First-principles data

According to RPBE, the Alᵢ⁰ defect in rhombohedral ScGaAl₂O₆ (space group R3) (supercell size: 40 atoms, reference: pure elements) (remark: doubtful: it includes the strain energy of another functional's geometry) has a defect formation enthalpy ΔHf of 4.54 eV.
At the vdW-DF-cx level, the Va_Ge⁰ defect in trigonal niobium digermanide (space group P3₂12) (27-atom cell, Nb-rich growth conditions) (remark: doubtful: it includes the strain energy of another functional's geometry) shows a defect formation enthalpy ΔHf of 1.24 eV.
At the GGA-PBE level, the Va_Zn⁰ defect (next to 3 S and 1 Se) in trigonal HgZnSSe (space group P3m1) (supercell size: 32 atoms, reference: pure elements) (remark: doubtful: it includes the strain energy of another functional's geometry) shows a defect formation enthalpy ΔHf of 2.97 eV.
According to GGA-PBEsol, the C_Re⁰ defect in hexagonal Re₂C (space group P6₃/mmc) (24-atom cell, Re-rich growth conditions) has a defect formation enthalpy ΔHf of 6.65 eV.
At the PET-OMat-S (machine-learned potential) level, the Va_S⁰ defect (next to 1 Cd and 3 Zn) in trigonal CdZn₂S₂Se (space group P3m1) (supercell size: 24 atoms, reference: pure elements) shows a defect formation enthalpy ΔHf of 3.08 eV.
According to optB88-vdW, a neutral Te interstitial in rhombohedral Sb2Te3 (space group R-3m) (35-atom cell, Sb-rich) (remark: doubtful: it includes the strain energy of another functional's geometry) has a defect formation enthalpy ΔHf of 3.03 eV.
According to GGA-PBEsol, the Ga_P⁰ defect (next to 2 Ga and 2 In) in tetragonal In₂GaP₃ (space group I4̄m2) (biaxially strained by -1% in the (001) plane (ordered-cell indices), supercell of 30 atoms, chemical potentials of the pure elements) has a defect formation enthalpy ΔHf of 2.18 eV.
According to DFT-LDA, the Va_Ge⁰ defect (3-fold site) in trigonal SnSi₄C₃Ge₂ (space group P3m1) (supercell size: 30 atoms, reference: pure elements) (remark: doubtful: it includes the strain energy of another functional's geometry) has a defect formation enthalpy ΔHf of -0.43 eV.
According to GGA-PBE, the Va_Zn⁰ defect (site 4 of 4) in monoclinic ordered Cd₀.₂Zn₀.₈S (space group Cm) (supercell size: 30 atoms, reference: pure elements) has a defect formation enthalpy ΔHf of 4.04 eV.
At the PET-OMat-S (machine-learned potential) level, the Zn_Sc⁰ defect in orthorhombic ScZnAlO₄ (space group Imma) (supercell size: 28 atoms, reference: pure elements) shows a defect formation enthalpy ΔHf of 6.51 eV.
According to r²SCAN, the Va_Ti⁰ defect in a sheet of TiGaCl₆ (supercell size: 32 atoms, reference: pure elements) has a defect formation enthalpy ΔHf of 4.47 eV.
According to DFT-LDA, a neutral Ti vacancy (site 2 of 2) in HfWTi2O8 (space group Cmm2) (24-atom cell, from the pure elements) (remark: doubtful: it includes the strain energy of another functional's geometry) has a defect formation enthalpy ΔHf of 4.38 eV.
According to PBE+D3(BJ), the Va_W⁰ defect (next to 3 S and 3 Se) in orthorhombic ordered WS₁.₅Se₀.₅ (space group Pmn2₁) (supercell size: 24 atoms, reference: pure elements) has a defect formation enthalpy ΔHf of 5.24 eV.
According to r²SCAN, the Va_Ir⁰ defect in tetragonal LaIrSi₃ (space group I4mm) (supercell size: 25 atoms, reference: pure elements) has a defect formation enthalpy ΔHf of 4.03 eV.
According to DFT-LDA, the Va_Al⁰ defect in wurtzite aluminium nitride (36-atom cell, N-rich growth conditions) (remark: doubtful: it includes the strain energy of another functional's geometry) has a defect formation enthalpy ΔHf of 6.35 eV.
At the MACE-MPA-0 (machine-learned potential) level, the Va_Al⁰ defect in tetragonal aluminum monophosphide (space group I4̄m2) (32-atom supercell at -2% equibiaxial strain parallel to (001), Al-rich growth conditions) shows a defect formation enthalpy ΔHf of 3.32 eV.
At the r²SCAN level, a neutral O vacancy (next to 1 Ti) in Pb2ZrTiO6 (space group I4mm) (30-atom cell, from the pure elements) (remark: doubtful: it includes the strain energy of another functional's geometry) shows a defect formation enthalpy ΔHf of 5.55 eV.
At the GGA-PBE level, the Pᵢ⁰ defect in orthorhombic NaPdPSe₄ (space group Fmmm) (supercell size: 28 atoms, reference: pure elements) (remark: doubtful: it includes the strain energy of another functional's geometry) shows a defect formation enthalpy ΔHf of 1.08 eV.
According to GGA-PBEsol, the Hᵢ⁰ defect in fluorite-type strontium dichloride (space group Fm3̄m) (24-atom cell, Sr-rich growth conditions) has a defect formation enthalpy ΔHf of 2.22 eV.
At the GGA-PBE level, the Sn_Ga⁰ defect in trigonal CdGa₂SnO₆ (space group P3̄m1) (supercell size: 30 atoms, reference: pure elements) (remark: doubtful: it includes the strain energy of another functional's geometry) shows a defect formation enthalpy ΔHf of 2.06 eV.
At the GGA-PBE level, the Va_Au⁰ defect in hexagonal ScAuGe (space group P6₃mc) (supercell size: 36 atoms, reference: pure elements) shows a defect formation enthalpy ΔHf of 1.16 eV.
According to PBE+D3(BJ), the Va_S⁰ defect (site 3 of 5) in monoclinic W₃MoS₅Se₃ (space group Cm) (supercell size: 24 atoms, reference: pure elements) has a defect formation enthalpy ΔHf of 3.48 eV.
According to RPBE, the Va_In⁰ defect in rhombohedral YCdInO₄ (space group R3m) (supercell size: 28 atoms, reference: pure elements) (remark: doubtful: it includes the strain energy of another functional's geometry) has a defect formation enthalpy ΔHf of 7.85 eV.
According to GGA-PBE, the Va_Ge⁰ defect (site 6 of 7) in monoclinic ordered Ge₀.₇Si₀.₃ (space group Cm) (30-atom cell, Si-rich growth conditions) (remark: doubtful: it includes the strain energy of another functional's geometry) has a defect formation enthalpy ΔHf of 1.79 eV.